{"compound": "w-AlN", "system": "Hf_Al, charge -1, spin 1, about Cs symmetry, nucleus: Al with 4 N at 1.87 to 1.90 Å, 3.07 Å from the atom with the most spin", "method": "DD-PBE0 on HSE06 geometries", "remark": "the ground state is unsure", "e²qQ/h of ²⁷Al [MHz]": -1.36, "atomic spin population (Voronoi partitioning) [electrons]": 0.015}